Calculated properties

InGa2AlSe4 (P3m1, No. 156); PBE+D3(BJ); hole mass (harmonic mean over directions): 0.281 m_e
Sn2Ge7Si (R3m, No. 160); DFT (PBE); volume: 25.9 Å³ per atom
Zn8S7Se (P3m1, No. 156), +1.5% (0001) biaxial strain, out-of-plane dimension fixed; DFT (PBEsol); computed band gap: 1.55 eV
Cu2AuAl (Fm-3m), at 5 GPa; r2SCAN meta-GGA; computed band gap: 0.00 eV
Li6SiMoO8 (Pm, No. 6); PET-OMAD-S (machine-learned potential); bulk modulus: 63 GPa
HfPtSi (F-43m, No. 216); PW91; mean electron mass: 1.06 electron masses
CuZn3O4 (Cm, No. 8); DFT (PBEsol); mean distance from the Cu site to its 4 nearest neighbours: 1.967 Å
GaAlBN3 (P3m1, No. 156), under an applied pressure of 2.5 GPa; DFT (PBEsol) (remark: without LO-TO splitting); top optical phonon: 1088 cm⁻¹
SnSiS2Se2, sheet, +1.5% biaxial strain in its plane; DFT-LDA (remark: doubtful); ionization potential: 6.16 eV
BPO4 (P1, No. 1); MS2 (remark: doubtful: it includes the strain energy of another functional's geometry); energy relative to the P3121 order: 100.3 meV/atom
HfGeO4 (Pnc2, No. 30); DFT-LDA (remark: doubtful: it relaxed to a cell whose proportions differ from the given one's by over 8%); energy of formation: -2.94 eV per atom
W2S3Se (Cm, No. 8), +1% biaxial strain parallel to (100); PBE+D3(BJ); volume: 18.3 Å³ per atom